diamond cubic Si [Fd-3m], interstitial Fe, charge 0, spin 1, about Td symmetry, nucleus: Si with 4 Si at 2.34 to 2.38 Å and 1 Fe at 2.40 Å, 2.4 Å from the atom with the most spin, mean of 4 alike by r2SCAN on HSE06 geometries -> net spin on the atom (in its Voronoi cell) 0.038 electrons